First-principles data

When the reaction O-SiHMe(OEt)* + H2O → O-SiHMe(OH)* + EtOH (co-reactant's ligand exchange; following O-H* + SiHMe(OEt)2 → O-SiHMe(OEt)* + EtOH; the grafted Si is bonded to one O of the surface) on amorphous SiO2 with an areal OH density of 4.1 groups/nm² (surface cell area 1.45 nm²) is calculated with rev-vdW-DF2//r²SCAN+rVV10 (remark: r2SCAN+rVV10 missed its lab check on barriers; one patch of a glass that a learned potential made), the activation barrier (from the adsorbed state) is 0.95 eV, the transition-state energy (relative to the separated reactants) is 0.50 eV and the reverse barrier (from the adsorbed products) is 0.65 eV.